Relaxed structures from a DFT study of these cases:
- a regular As-As bond with added O near the interface of Al2O3 on As-terminated GaAs(001)
- a regular As-As bond near the interface of Al2O3 on As-terminated GaAs(001)

They can include metastable forms and reference structures, such as a clean host or a free molecule. Learned potentials proposed many of the starting structures, and made any amorphous part.

A periodic cell (Al56As56Ga48H4O79, charge +2), relaxed in r2SCAN:
243
Lattice="11.3358 0 0 0 11.3358 0 -0.0883 -0.3394 31.3893" pbc="T T T"
As 9.615 3.487 0.066
As 3.608 3.545 0.299
As 1.109 6.561 0.284
As 7.513 7.32 0.344
As 0.853 0.425 0.386
H 0.042 5.505 0.526
As 10.306 10.053 0.584
As 4.831 10.18 0.75
As 6.539 0.614 0.93
Ga 8.555 5.304 1.416
Ga 11.144 2.554 1.651
Ga 2.684 5.306 1.71
Ga 5.354 2.699 1.778
Ga 0.017 8.096 1.83
Ga 5.869 8.208 1.899
Ga 2.73 11.05 1.902
Ga 8.545 10.978 2.096
As 7.043 4.006 3.028
As 9.813 6.714 3.148
As 4.202 6.783 3.08
As 1.291 3.895 3.184
As 4.093 1.194 3.314
As 9.901 1.204 3.316
As 1.406 9.528 3.277
As 7.112 9.576 3.476
Ga 5.619 5.37 4.511
Ga 8.377 2.618 4.599
Ga 11.242 5.341 4.586
Ga 2.833 8.122 4.64
Ga 11.3 11.021 4.648
Ga 2.68 2.583 4.703
Ga 8.518 8.084 4.735
Ga 5.571 11.073 4.69
As 4.189 4.002 6.022
As 1.356 6.745 6.036
As 1.32 1.114 6.108
As 7.009 1.171 6.058
As 9.812 3.979 6.066
As 6.987 6.73 6.072
As 4.168 9.609 6.082
As 9.899 9.602 6.079
Ga 8.435 11.043 7.437
Ga 11.221 2.544 7.478
Ga 5.576 2.579 7.453
Ga 2.779 5.382 7.468
Ga 8.407 5.361 7.503
Ga -0.019 8.197 7.464
Ga 5.598 8.191 7.471
Ga 2.747 11.039 7.495
As 9.822 1.113 8.908
As 4.152 1.168 8.883
As 1.328 3.985 8.883
As 6.983 3.955 8.926
As 4.184 6.788 8.929
As 9.836 6.83 8.873
As 1.36 9.602 8.932
As 6.999 9.643 8.872
Ga 8.388 2.519 10.307
Ga 2.748 2.602 10.306
Ga 11.251 5.427 10.272
Ga 2.789 8.21 10.348
Ga 8.406 8.227 10.285
Ga 11.247 11.019 10.299
Ga 5.563 11.07 10.258
Ga 5.594 5.376 10.356
As 1.347 1.13 11.68
As 6.937 1.117 11.73
As 9.796 4.025 11.652
As 9.793 9.624 11.749
As 4.173 3.986 11.815
As 1.342 6.806 11.765
As 7.022 6.814 11.769
As 4.222 9.646 11.753
Ga 11.22 2.593 12.972
Ga 11.194 8.17 13.145
Ga 8.321 11.016 13.137
Ga 2.842 11.127 13.11
Ga 5.585 2.525 13.22
Ga 2.728 5.415 13.224
Ga 8.412 5.363 13.179
Ga 5.669 8.277 13.191
As 9.486 1.467 14.306
As 1.009 10.035 14.307
As 1.371 3.804 14.475
As 6.904 4.043 14.646
As 9.939 6.667 14.633
As 4.242 1.032 14.69
As 4.192 6.995 14.678
As 7.072 9.577 14.755
Ga 10.937 0.283 15.666
Ga 2.75 2.442 16.008
Ga 11.284 5.06 15.959
Ga 8.329 2.675 16.076
Ga 5.419 5.368 16.055
Ga 8.555 8.06 16.062
Ga 5.624 10.958 16.213
Ga 3.463 8.264 16.697
As 1.445 9.727 16.668
As 10.273 9.669 17.014
As 2.123 5.969 17.26
As 1.278 0.829 17.351
As 10.107 3.583 17.482
As 3.788 4.173 17.492
As 7.076 6.659 17.546
O 4.537 9.816 17.51
As 7.03 1.112 17.572
H 5.912 2.129 17.789
Al 8.721 5.188 18.629
H 1.466 5.831 18.639
Al 4.38 10.175 19.271
Al 10.181 9.865 19.404
O 9.765 6.115 19.691
Al 6.448 7.397 19.769
O 8.545 10.238 19.766
O 10.99 8.32 19.921
O 2.664 10.293 19.887
O 5.375 0.217 19.981
O 5.107 8.678 19.99
O 2.78 1.943 20.194
O 8.225 4.317 20.169
O 2.32 7.475 20.223
Al 7.373 0.06 20.279
Al 1.309 9.053 20.341
Al 1.54 0.565 20.385
O 5.524 3.195 20.406
O 0.179 10.637 20.385
Al 4.501 1.717 20.529
O 5.204 6.22 20.48
O 8.297 1.572 20.587
O 0.31 1.946 20.601
O 0.387 4.606 20.618
Al 1.597 5.887 20.741
Al 4.009 7.516 20.739
Al 7.284 3.034 20.823
O 2.89 4.646 20.782
O 7.799 7.812 20.821
Al 1.583 3.247 20.933
Al 9.929 4.757 20.95
Al 9.665 7.441 20.897
Al 4.639 4.646 21.127
Al 10.035 1.655 21.292
O 9.737 3.26 22.075
O 9.684 8.917 22.095
O 1.177 9.055 22.121
Al 7.912 9.088 22.109
O 7.33 10.796 22.064
O 1.851 0.57 22.236
O 9.768 6.071 22.168
O 4.461 1.638 22.3
Al 11.039 10.114 22.371
O 10.226 0.377 22.47
O 1.357 6.336 22.471
O 3.809 7.651 22.47
O 7.048 2.879 22.594
O 4.872 4.463 22.847
O 1.532 3.403 22.861
O 4.207 10.191 22.886
Al 3.474 0.34 23.008
Al 2.104 7.866 23.016
O 6.679 8.45 23.262
Al 4.935 8.756 23.327
Al 5.47 2.587 23.421
Al 8.606 3.035 23.424
Al 1.394 1.751 23.539
Al 7.556 0.185 23.717
Al 1.337 5.026 23.677
Al 9.564 5.918 23.899
O 8.684 1.496 24.195
O 11.265 10.299 24.172
O 6.048 0.879 24.321
O 8.517 4.487 24.363
O 8.792 7.385 24.444
Al 10.099 0.368 24.518
O 2.784 1.084 24.469
O 8.687 10.346 24.508
O 0.014 1.761 24.58
Al 4.613 5.005 24.591
O 11.13 5.341 24.625
O 2.782 5.576 24.568
O 2.072 8.439 24.67
O 4.98 3.267 24.944
Al 6.708 7.618 24.917
O 6.299 5.883 25.037
O 4.917 8.193 24.993
Al 9.13 8.849 25.373
Al 0.8 9.478 25.408
Al 7.524 4.844 25.843
Al 3.473 8.986 25.849
O 4.279 10.568 25.904
Al 5.642 0.335 25.974
Al 2.889 0.515 26.17
O 7.591 8.474 26.3
O 10.742 8.731 26.302
Al 0.013 1.958 26.365
Al 2.749 6.003 26.371
O 1.959 10.294 26.392
O 10.338 0.475 26.471
O 4.157 4.993 26.472
Al 10.845 5.089 26.469
O 9.007 5.6 26.601
Al 4.75 3.345 26.727
O 4.482 1.476 26.826
O 1.735 1.829 26.807
O 7.017 0.022 26.908
O 10.632 3.434 26.916
O 6.573 3.792 26.963
O 1.155 5.583 26.952
O 3.172 7.647 26.985
Al 7.73 8.365 28.035
Al 11.132 8.657 28.127
Al 10.347 0.291 28.252
O 3.781 3.116 28.424
Al 8.851 5.618 28.384
O 7.441 6.698 28.52
Al 6.957 0.099 28.629
Al 1.74 2.33 28.558
O 9.426 8.58 28.642
Al 4.459 1.356 28.739
O 11.211 1.752 28.704
Al 6.833 3.531 28.741
O 10.567 5.475 28.657
O 1.052 7.585 28.687
O 0.212 10.32 28.661
Al 2.97 7.674 28.781
O 8.509 3.975 28.86
Al 1.062 5.705 28.892
O 5.151 -0.284 28.969
O 6.251 1.887 28.983
O 8.821 0 29.094
O 2.674 0.863 29.075
Al 10.552 3.508 29.08
O 1.077 3.865 29.141
O 2.923 5.862 29.081
O 7.131 9.522 29.243
O 4.853 7.766 29.307
O 5.682 4.821 29.405
O 2.942 9.4 29.389
Al 3.919 4.455 29.639
Al 1.757 10.725 29.574
Al 6.111 6.535 29.765
Al 4.755 9.524 29.752
Al 8.823 9.732 29.967
H 6.822 0.445 30.863

A periodic cell (Al56As56Ga48H4O79, charge +1, net moment 1 μB), relaxed in r2SCAN:
243
Lattice="11.3358 0 0 0 11.3358 0 -0.0883 -0.3394 31.3893" pbc="T T T"
As 10.041 3.919 0.191
As 3.6 3.545 0.268
As 1.105 6.528 0.283
As 0.841 0.39 0.39
H 11.322 5.358 0.411
As 7.488 7.31 0.355
As 10.29 10.013 0.571
As 4.807 10.138 0.742
As 6.507 0.566 0.947
Ga 8.453 5.365 1.558
Ga 11.222 2.454 1.73
Ga 2.667 5.26 1.717
Ga 5.301 2.65 1.77
Ga 11.324 8.038 1.825
Ga 5.83 8.169 1.904
Ga 2.712 10.997 1.91
Ga 8.515 10.902 2.094
As 7.001 3.93 3.033
As 4.175 6.731 3.077
As 1.306 3.845 3.22
As 9.804 6.688 3.194
As 4.069 1.14 3.316
As 9.859 1.146 3.303
As 1.386 9.46 3.261
As 7.084 9.516 3.483
Ga 5.583 5.316 4.525
Ga 8.351 2.555 4.619
Ga 11.217 5.267 4.617
Ga 2.801 8.054 4.649
Ga 11.282 10.951 4.641
Ga 2.674 2.513 4.742
Ga 5.545 11.012 4.701
Ga 8.484 8.04 4.775
As 4.178 3.934 6.03
As 1.335 6.668 6.034
As 1.297 1.029 6.102
As 6.987 1.1 6.055
As 9.786 3.902 6.068
As 6.961 6.655 6.072
As 4.139 9.536 6.067
As 9.887 9.542 6.08
Ga 8.413 10.966 7.45
Ga 11.189 2.446 7.485
Ga 5.556 2.501 7.471
Ga 2.746 5.295 7.485
Ga 8.372 5.274 7.517
Ga 5.556 8.111 7.474
Ga 11.288 8.108 7.477
Ga 2.719 10.946 7.509
As 6.972 9.553 8.845
As 9.793 1.026 8.908
As 4.141 1.069 8.869
As 1.302 3.868 8.864
As 6.958 3.867 8.931
As 4.153 6.7 8.916
As 9.809 6.727 8.864
As 1.334 9.503 8.926
Ga 8.355 2.423 10.332
Ga 2.72 2.475 10.305
Ga 11.209 5.288 10.268
Ga 8.358 8.119 10.272
Ga 11.208 10.909 10.306
Ga 5.565 10.985 10.266
Ga 5.55 5.283 10.363
Ga 2.759 8.107 10.362
As 1.324 0.998 11.659
As 9.755 3.903 11.67
As 1.306 6.654 11.71
As 9.714 9.529 11.706
As 4.223 9.554 11.713
As 6.926 1.025 11.757
As 4.137 3.862 11.779
As 6.982 6.716 11.752
Ga 11.184 2.432 12.962
Ga 11.134 8.052 13.02
Ga 2.801 10.973 13.094
Ga 5.532 2.428 13.236
Ga 2.714 5.28 13.205
Ga 8.34 5.254 13.191
Ga 5.65 8.194 13.192
Ga 8.297 10.912 13.19
As 1.207 9.567 14.262
As 9.662 1.181 14.39
As 1.302 3.663 14.435
As 9.869 6.593 14.563
As 4.146 6.863 14.569
As 4.178 0.956 14.674
As 6.882 3.903 14.676
As 7 9.522 14.793
Ga 11.202 -0.15 15.609
Ga 2.408 8.11 15.833
Ga 11.146 4.917 15.874
Ga 2.675 2.334 16.045
Ga 8.407 2.509 16.053
Ga 5.349 5.314 16.052
Ga 8.543 8.001 16.057
Ga 5.555 10.988 16.302
As 1.776 5.923 16.984
As 10.307 9.512 17.097
As 1.235 0.712 17.436
As 3.574 4.258 17.44
As 10.045 3.539 17.484
As 7.027 6.63 17.513
As 7.122 1.046 17.562
O 4.532 10.269 17.646
As 1.484 9.529 17.663
H 6.07 2.121 17.829
H 1.31 6.254 18.388
Al 8.71 5.213 18.6
Al 4.418 10.356 19.345
Al 10.123 9.908 19.443
O 9.769 6.143 19.659
Al 6.446 7.466 19.71
O 10.917 8.38 20.002
O 5.144 8.791 19.992
O 8.494 10.221 20.017
O 5.451 0.371 20.084
O 2.777 10.51 20.12
O 2.792 2.052 20.229
O 8.231 4.376 20.174
O 2.335 7.513 20.194
Al 1.312 9.146 20.185
Al 7.346 0.177 20.288
Al 1.564 0.636 20.416
O 5.527 3.295 20.419
O 5.201 6.306 20.445
O 0.127 10.736 20.409
O 8.324 1.652 20.578
Al 4.505 1.824 20.565
O 0.333 2.031 20.629
O 0.416 4.694 20.606
Al 4.022 7.618 20.677
Al 7.288 3.101 20.817
O 2.904 4.735 20.808
Al 1.616 5.973 20.765
O 7.803 7.821 20.773
Al 1.603 3.331 20.92
Al 9.946 4.801 20.91
Al 9.643 7.465 20.893
Al 4.653 4.751 21.129
Al 10.058 1.711 21.285
Al 7.931 9.252 21.902
O 1.197 9.143 22.032
O 9.763 3.32 22.072
O 9.782 6.104 22.149
O 7.29 10.935 22.105
O 9.664 8.955 22.156
O 1.837 0.669 22.277
O 4.454 1.72 22.337
Al 11.04 10.156 22.31
O 3.841 7.759 22.416
O 10.213 0.438 22.485
O 1.382 6.439 22.487
O 7.059 2.937 22.595
O 4.904 4.559 22.849
O 1.55 3.499 22.874
Al 2.135 8.002 22.94
Al 3.457 0.413 23.009
O 4.191 10.266 23.059
O 6.742 8.544 23.183
Al 4.999 8.823 23.272
Al 5.495 2.639 23.435
Al 8.626 3.091 23.404
Al 1.419 1.855 23.549
Al 7.57 0.255 23.741
Al 1.373 5.118 23.661
Al 9.581 5.967 23.863
O -0.056 10.346 24.139
O 8.701 1.575 24.216
O 6.07 0.963 24.363
O 8.551 4.538 24.362
Al 10.118 0.426 24.456
O 2.803 1.173 24.493
O 8.797 7.405 24.463
O 0.029 1.833 24.578
Al 4.649 5.083 24.577
O 11.149 5.402 24.613
O 2.815 5.622 24.577
O 2.113 8.506 24.628
O 8.713 10.442 24.551
Al 6.788 7.679 24.829
O 5.007 3.348 24.947
O 4.981 8.241 24.944
O 6.332 5.947 25.028
Al 9.166 8.915 25.323
Al 0.833 9.535 25.359
Al 7.549 4.904 25.822
Al 3.533 9.019 25.779
Al 5.659 0.382 25.988
O 4.297 10.61 25.979
Al 2.9 0.555 26.167
Al 0.039 2.003 26.343
O 7.625 8.535 26.269
O 10.78 8.774 26.267
Al 10.868 5.144 26.417
Al 2.769 6.054 26.35
O 1.947 10.363 26.378
O 10.362 0.547 26.488
O 4.182 5.056 26.498
O 9.039 5.619 26.619
Al 4.773 3.405 26.716
O 4.511 1.539 26.84
O 1.747 1.876 26.827
O 7.032 0.078 26.931
O 10.682 3.492 26.946
O 1.165 5.644 26.945
O 6.611 3.852 26.964
O 3.192 7.703 26.951
Al 7.762 8.408 27.992
Al 11.165 8.714 28.076
Al 10.369 0.354 28.251
O 3.784 3.16 28.433
Al 8.877 5.648 28.394
O 7.478 6.742 28.523
Al 6.98 0.143 28.642
Al 1.787 2.383 28.563
O 9.46 8.628 28.607
Al 4.485 1.405 28.739
Al 6.862 3.575 28.725
O 10.586 5.517 28.695
O 1.071 7.638 28.678
Al 2.99 7.726 28.742
O 0.225 10.371 28.659
O 11.22 1.808 28.759
Al 10.603 3.566 28.942
O 8.554 3.991 28.903
Al 1.082 5.761 28.873
O 5.18 -0.23 29.004
O 6.281 1.941 29.008
O 8.847 0.062 29.117
O 2.697 0.903 29.086
O 1.11 3.92 29.116
O 2.94 5.922 29.09
O 7.17 9.552 29.225
O 4.88 7.81 29.275
O 5.702 4.86 29.396
O 2.962 9.444 29.371
Al 1.775 10.765 29.55
Al 3.935 4.505 29.631
Al 6.128 6.577 29.737
Al 4.768 9.56 29.735
Al 8.861 9.769 29.925
H 6.806 0.391 30.881

A periodic cell (Al56As56Ga48H4O79, charge +1, net moment 1 μB), relaxed in r2SCAN:
243
Lattice="11.3358 0 0 0 11.3358 0 -0.0883 -0.3394 31.3893" pbc="T T T"
As 9.61 3.452 0.039
As 3.62 3.529 0.264
As 1.096 6.521 0.272
As 7.515 7.283 0.342
As 0.85 0.392 0.386
H 0.022 5.463 0.471
As 10.302 10.013 0.565
As 4.822 10.136 0.742
As 6.525 0.571 0.941
Ga 8.531 5.244 1.397
Ga 11.114 2.49 1.633
Ga 2.655 5.245 1.698
Ga 5.329 2.651 1.772
Ga 11.324 8.036 1.817
Ga 5.846 8.144 1.878
Ga 2.711 10.988 1.896
Ga 8.525 10.908 2.088
As 7.019 3.942 3.016
As 9.781 6.645 3.127
As 4.174 6.713 3.057
As 1.259 3.821 3.16
As 4.064 1.134 3.3
As 9.876 1.133 3.303
As 1.379 9.456 3.258
As 7.081 9.505 3.46
Ga 5.576 5.29 4.497
Ga 8.336 2.53 4.583
Ga 11.199 5.254 4.565
Ga 2.789 8.029 4.62
Ga 11.262 10.932 4.635
Ga 2.634 2.502 4.691
Ga 8.473 7.998 4.72
Ga 5.53 10.992 4.674
As 6.968 1.08 6.037
As 4.143 3.914 6.003
As 9.77 3.885 6.04
As 1.312 6.644 6.011
As 4.121 9.515 6.048
As 1.282 1.017 6.088
As 6.942 6.64 6.053
As 9.855 9.506 6.06
Ga 5.523 2.477 7.431
Ga 5.533 8.09 7.448
Ga 11.259 8.077 7.444
Ga 8.382 10.938 7.423
Ga 11.162 2.429 7.455
Ga 2.713 5.268 7.459
Ga 8.351 5.251 7.48
Ga 2.699 10.925 7.478
As 9.788 6.691 8.849
As 6.94 9.528 8.84
As 4.121 1.04 8.852
As 9.761 1.009 8.89
As 1.272 3.837 8.86
As 6.926 3.845 8.899
As 4.115 6.682 8.897
As 1.286 9.494 8.896
Ga 8.337 8.088 10.237
Ga 2.688 2.425 10.278
Ga 8.319 2.409 10.302
Ga 11.17 5.248 10.258
Ga 5.515 5.256 10.321
Ga 2.696 8.092 10.313
Ga 11.166 10.892 10.286
Ga 5.533 10.961 10.258
As 1.278 0.971 11.666
As 4.106 3.819 11.741
As 9.708 3.871 11.688
As 1.254 6.644 11.69
As 6.958 6.683 11.713
As 4.131 9.548 11.688
As 9.671 9.505 11.697
As 6.91 1.004 11.753
Ga 11.137 2.393 12.977
Ga 11.052 8.006 13.013
Ga 2.668 5.241 13.126
Ga 5.574 8.161 13.076
Ga 2.706 10.929 13.121
Ga 5.51 2.409 13.202
Ga 8.288 5.234 13.194
Ga 8.278 10.898 13.193
As 1.14 9.454 14.315
As 1.218 3.723 14.404
As 9.709 1.079 14.459
As 4.173 6.746 14.453
As 9.76 6.625 14.594
As 4.082 1.002 14.655
As 6.86 3.845 14.685
As 6.84 9.506 14.711
Ga 2.6 8.101 15.696
Ga 11.231 11.037 15.733
Ga 11.1 4.987 15.885
Ga 2.604 2.458 15.99
Ga 8.415 2.46 16.046
Ga 8.327 8.035 16.03
Ga 5.323 5.263 16.05
Ga 5.523 11.069 16.197
As 1.755 6.054 16.94
As 9.851 9.616 17.078
As 1.406 0.724 17.376
As 3.499 4.326 17.435
As 10.035 3.539 17.486
As 6.975 6.598 17.532
As 2.527 9.846 17.458
As 7.106 0.976 17.574
O 4.334 10.391 17.789
H 6.083 2.077 17.869
H 1.322 6.436 18.338
Al 8.724 5.23 18.611
Al 10.174 9.907 19.425
Al 4.469 10.4 19.554
O 9.803 6.166 19.65
Al 6.494 7.464 19.74
O 11.024 8.393 19.94
O 5.192 8.814 20.02
O 8.575 10.259 20.066
O 5.503 0.415 20.15
O 2.83 2.079 20.242
O 8.255 4.418 20.199
O 2.374 7.55 20.195
Al 1.382 9.184 20.233
O 2.815 10.527 20.224
O 0.226 10.735 20.309
Al 7.414 0.192 20.359
Al 1.596 0.675 20.439
O 5.563 3.338 20.438
O 5.24 6.334 20.48
O 8.351 1.691 20.578
Al 4.54 1.882 20.608
O 0.363 2.057 20.619
O 0.451 4.725 20.605
Al 4.058 7.635 20.708
O 2.942 4.768 20.827
Al 1.652 6.002 20.784
O 7.864 7.848 20.769
Al 7.321 3.141 20.852
Al 1.633 3.362 20.944
Al 9.979 4.83 20.923
Al 9.716 7.489 20.882
Al 4.688 4.784 21.173
Al 10.092 1.741 21.293
Al 7.989 9.255 21.936
O 9.791 3.344 22.08
O 9.738 8.958 22.129
O 1.225 9.164 22.057
O 7.346 10.943 22.137
O 9.828 6.133 22.154
O 1.859 0.703 22.291
O 4.47 1.772 22.367
O 3.861 7.796 22.436
Al 11.079 10.172 22.359
O 10.267 0.442 22.454
O 1.412 6.462 22.5
O 7.092 2.956 22.619
O 1.57 3.525 22.886
O 4.945 4.603 22.88
O 4.288 10.323 22.948
Al 3.486 0.439 23.025
Al 2.16 8.016 22.977
O 6.771 8.554 23.181
Al 5.031 8.865 23.286
Al 8.665 3.113 23.43
Al 5.532 2.651 23.477
Al 1.445 1.882 23.582
Al 1.392 5.144 23.695
Al 7.607 0.266 23.778
Al 9.613 5.992 23.882
O 8.747 1.581 24.21
O -0.014 10.376 24.162
O 6.107 0.991 24.376
O 8.573 4.565 24.372
Al 10.158 0.443 24.516
O 2.826 1.178 24.505
O 8.825 7.441 24.451
O 0.052 1.855 24.601
Al 4.672 5.107 24.614
O 11.174 5.433 24.633
O 2.834 5.658 24.598
O 2.145 8.557 24.643
O 8.757 10.445 24.553
Al 6.812 7.696 24.84
O 5.006 8.278 24.948
O 4.997 3.361 24.963
O 6.359 5.97 25.046
Al 9.189 8.923 25.357
Al 0.86 9.566 25.401
Al 3.557 9.038 25.812
Al 7.576 4.927 25.852
O 4.318 10.633 25.937
Al 5.675 0.406 26.003
Al 2.922 0.586 26.192
O 7.641 8.555 26.271
O 10.804 8.79 26.281
Al 0.051 2.031 26.388
Al 2.787 6.062 26.39
O 1.982 10.387 26.412
O 10.386 0.545 26.477
O 4.212 5.08 26.507
Al 10.883 5.159 26.464
O 9.06 5.675 26.618
Al 4.785 3.422 26.741
O 4.522 1.548 26.847
O 1.775 1.914 26.82
O 7.053 0.086 26.929
O 10.665 3.509 26.938
O 6.62 3.859 26.963
O 1.188 5.645 26.969
O 3.211 7.718 26.962
Al 7.761 8.427 28
Al 11.173 8.713 28.104
Al 10.384 0.353 28.251
O 3.798 3.177 28.431
Al 8.892 5.692 28.399
O 7.469 6.762 28.503
Al 6.993 0.162 28.647
Al 1.786 2.398 28.57
O 9.462 8.629 28.608
O 11.252 1.811 28.705
Al 6.87 3.594 28.74
O 10.6 5.538 28.7
O 1.089 7.647 28.687
O 0.236 10.373 28.658
Al 4.492 1.421 28.757
Al 3.003 7.737 28.76
O 8.541 4.049 28.868
Al 1.09 5.767 28.918
O 5.188 -0.22 28.992
O 6.286 1.953 28.996
O 8.861 0.057 29.096
O 2.704 0.914 29.076
Al 10.585 3.568 29.078
O 2.956 5.928 29.088
O 1.11 3.924 29.154
O 7.173 9.57 29.23
O 4.888 7.824 29.275
O 5.703 4.874 29.391
O 2.975 9.459 29.37
Al 3.945 4.512 29.645
Al 1.784 10.774 29.56
Al 6.137 6.589 29.737
Al 4.782 9.575 29.74
Al 8.865 9.778 29.934
H 6.822 0.408 30.877

A periodic cell (Al56As56Ga48H4O79, charge +1, net moment 1 μB), relaxed in r2SCAN:
243
Lattice="11.3358 0 0 0 11.3358 0 -0.0883 -0.3394 31.3893" pbc="T T T"
As 9.613 3.459 0.051
As 3.622 3.53 0.271
As 1.105 6.528 0.275
As 7.518 7.292 0.338
As 0.855 0.399 0.386
H 0.034 5.47 0.491
As 10.307 10.02 0.565
As 4.832 10.147 0.743
As 6.537 0.582 0.934
Ga 8.544 5.261 1.407
Ga 11.13 2.506 1.64
Ga 2.672 5.26 1.702
Ga 5.345 2.665 1.771
Ga 0.004 8.052 1.82
Ga 5.859 8.162 1.885
Ga 2.724 11.004 1.897
Ga 8.54 10.925 2.089
As 7.034 3.958 3.02
As 4.191 6.729 3.064
As 9.8 6.663 3.132
As 1.278 3.839 3.166
As 9.894 1.149 3.308
As 4.083 1.151 3.3
As 1.398 9.473 3.261
As 7.1 9.524 3.463
Ga 5.599 5.311 4.505
Ga 8.359 2.552 4.589
Ga 11.222 5.276 4.571
Ga 2.812 8.053 4.629
Ga 11.287 10.953 4.642
Ga 2.659 2.523 4.695
Ga 8.497 8.021 4.725
Ga 5.555 11.017 4.677
As 6.994 1.103 6.044
As 4.169 3.935 6.01
As 9.795 3.909 6.046
As 1.334 6.669 6.019
As 1.309 1.041 6.094
As 6.968 6.665 6.059
As 4.151 9.542 6.053
As 9.881 9.528 6.066
Ga 5.553 2.504 7.442
Ga 8.416 10.966 7.431
Ga 11.195 2.459 7.461
Ga 2.744 5.297 7.464
Ga 8.382 5.28 7.488
Ga 5.57 8.125 7.454
Ga 11.283 8.102 7.457
Ga 2.733 10.954 7.486
As 9.797 1.038 8.896
As 4.154 1.068 8.865
As 1.302 3.873 8.867
As 6.959 3.877 8.908
As 4.147 6.721 8.893
As 9.812 6.72 8.87
As 1.321 9.52 8.898
As 6.984 9.556 8.854
Ga 8.359 2.442 10.307
Ga 2.723 2.467 10.284
Ga 5.556 5.309 10.317
Ga 11.207 5.285 10.275
Ga 2.732 8.123 10.321
Ga 8.372 8.122 10.275
Ga 11.214 10.925 10.289
Ga 5.578 10.991 10.268
As 1.325 1.002 11.671
As 4.137 3.891 11.725
As 9.75 3.9 11.699
As 1.291 6.682 11.71
As 9.74 9.538 11.717
As 4.173 9.573 11.69
As 6.952 1.043 11.759
As 6.974 6.723 11.753
Ga 11.181 2.414 12.983
Ga 11.12 8.05 13.063
Ga 5.56 8.183 13.13
Ga 2.771 10.965 13.124
Ga 5.552 2.498 13.165
Ga 2.708 5.285 13.15
Ga 8.338 5.274 13.204
Ga 8.335 10.931 13.188
As 1.272 3.735 14.411
As 1.235 9.492 14.376
As 9.757 1.104 14.474
As 4.133 6.798 14.546
As 4.178 1.074 14.616
As 9.818 6.653 14.625
As 6.911 3.886 14.684
As 6.91 9.531 14.694
Ga 11.266 11.052 15.758
Ga 11.135 4.973 15.884
Ga 2.65 2.453 16.001
Ga 8.468 2.5 16.045
Ga 5.353 5.277 16.041
Ga 2.49 7.984 15.952
Ga 8.363 8.057 16.048
Ga 5.708 -0.159 16.127
As 2.984 10.252 16.675
As 1.792 5.89 17.083
As 9.893 9.621 17.097
As 1.456 0.705 17.421
As 10.079 3.552 17.491
As 3.611 4.241 17.468
As 6.994 6.598 17.525
As 7.199 1.043 17.596
O 4.553 10.511 17.724
H 6.141 2.119 17.865
H 1.304 6.187 18.489
Al 8.723 5.209 18.605
Al 10.122 9.872 19.447
Al 4.418 10.357 19.462
O 9.785 6.138 19.666
Al 6.455 7.438 19.725
O 10.987 8.353 19.955
O 5.14 8.779 19.971
O 2.702 10.368 20.032
O 5.446 0.365 20.144
O 8.512 10.212 20.075
O 2.802 2.017 20.226
O 8.242 4.374 20.181
O 2.318 7.527 20.192
Al 1.303 9.117 20.333
Al 7.361 0.162 20.364
Al 1.552 0.616 20.375
O 5.54 3.306 20.435
O 0.166 10.683 20.359
O 5.192 6.31 20.463
O 8.318 1.651 20.596
Al 4.514 1.848 20.594
O 0.328 2.004 20.605
O 0.417 4.667 20.611
Al 4.011 7.618 20.69
Al 7.297 3.111 20.848
O 2.909 4.719 20.805
Al 1.616 5.952 20.76
O 7.82 7.807 20.773
Al 1.604 3.306 20.935
Al 9.951 4.792 20.928
Al 9.671 7.449 20.898
Al 4.655 4.755 21.157
Al 10.058 1.706 21.299
Al 7.948 9.231 21.923
O 9.764 3.309 22.084
O 9.697 8.933 22.13
O 1.18 9.113 22.118
O 7.309 10.919 22.143
O 1.853 0.638 22.247
O 9.795 6.096 22.162
O 4.444 1.753 22.357
O 3.826 7.761 22.425
Al 11.035 10.148 22.381
O 10.236 0.422 22.475
O 1.386 6.406 22.485
O 7.066 2.94 22.618
O 1.546 3.468 22.871
O 4.911 4.581 22.868
O 4.263 10.289 22.883
Al 3.475 0.41 23.012
Al 2.134 7.946 23.003
O 6.74 8.528 23.176
Al 4.998 8.838 23.272
Al 8.635 3.087 23.434
Al 1.407 1.815 23.547
Al 5.504 2.635 23.466
Al 1.365 5.09 23.683
Al 7.577 0.242 23.781
Al 9.587 5.963 23.89
O 8.712 1.559 24.222
O -0.045 10.354 24.178
O 6.073 0.967 24.367
O 8.547 4.539 24.376
Al 10.123 0.421 24.532
O 2.788 1.131 24.485
O 8.804 7.418 24.452
O 0.03 1.822 24.591
Al 4.645 5.086 24.605
O 11.153 5.397 24.628
O 2.803 5.636 24.585
O 8.728 10.422 24.561
O 2.116 8.514 24.657
Al 6.781 7.678 24.837
O 4.972 8.258 24.937
O 4.973 3.341 24.956
O 6.333 5.95 25.04
Al 9.163 8.898 25.361
Al 0.835 9.536 25.407
Al 3.53 9.02 25.816
Al 7.551 4.91 25.852
O 4.298 10.614 25.915
Al 5.653 0.388 25.999
Al 2.9 0.562 26.181
O 7.613 8.53 26.273
O 10.778 8.767 26.289
Al 0.034 2.012 26.375
Al 2.763 6.048 26.381
O 1.969 10.355 26.409
O 10.365 0.53 26.483
O 4.185 5.061 26.493
Al 10.864 5.136 26.463
O 9.041 5.652 26.616
Al 4.762 3.404 26.735
O 4.496 1.528 26.838
O 1.755 1.887 26.815
O 7.032 0.07 26.922
O 10.653 3.485 26.933
O 6.595 3.843 26.96
O 1.167 5.632 26.965
O 3.199 7.697 26.966
Al 7.742 8.407 28.004
Al 11.153 8.697 28.112
Al 10.369 0.338 28.258
O 3.787 3.163 28.424
Al 8.875 5.669 28.399
O 7.454 6.742 28.504
Al 6.975 0.145 28.641
Al 1.762 2.376 28.567
O 9.442 8.614 28.614
O 11.236 1.795 28.716
Al 6.85 3.577 28.738
O 10.584 5.518 28.698
O 1.073 7.631 28.687
O 0.223 10.358 28.659
Al 4.474 1.404 28.751
Al 2.991 7.72 28.764
O 8.522 4.027 28.868
Al 1.076 5.751 28.915
O 5.17 -0.237 28.983
O 6.268 1.935 28.989
O 8.841 0.038 29.096
O 2.689 0.9 29.074
Al 10.573 3.552 29.09
O 2.941 5.91 29.084
O 1.098 3.908 29.15
O 7.151 9.554 29.229
O 4.874 7.806 29.283
O 5.69 4.861 29.394
O 2.964 9.442 29.374
Al 3.931 4.497 29.642
Al 1.773 10.759 29.564
Al 6.126 6.573 29.744
Al 4.774 9.559 29.742
Al 8.843 9.76 29.943
H 6.83 0.413 30.868
